r²SCAN gives an In atom (neighbours O at 2.10, 2.11, 2.16 and 2.17 Å; nearest metal In at 3.15 Å; 1.96 Å from the defect) with the most spin in its sphere at an O vacancy (charge +1; the missing O was bonded to 2 In and 1 Ga; nearest metals In at 1.9 Å, In at 2.0 Å, Ga at 2.1 Å, Ga at 2.9 Å and In at 3.5 Å) in a-InGaZnO<sub>4</sub> at a low density of 5.24 g/cm³ (remark: a learned potential made the glass; this form is never the stable one in HSE06) an integrated s spin density within the atom's PAW sphere of 0.079 electrons, a p spin population ρ<sub>p</sub> inside the atom's PAW sphere of 0.049 electrons and a local d spin magnetization in the PAW sphere of 0.014 electrons.